Calculated properties

When the reaction Si-O + HBr → Si-Br + H-O of one molecule with one Si-O bond in a-La₂Si₂O₇ (at one 1.66 Å bond picked as typical, with the attacked Si bonded to 4 O, and the leaving O to 2 Si at an angle of 118° to the bond, in the product) is calculated with r2SCAN+rVV10 (remark: a learned potential made the glass; other bonds change too), the separation between the Si under attack and the departing O is 3.30 Å, the r(Si_attacked–Br_molecule) is 2.26 Å, the internuclear distance r from the transferred H to the Br of the attacking molecule is 2.95 Å and the leaving O–transferred H separation is 0.98 Å.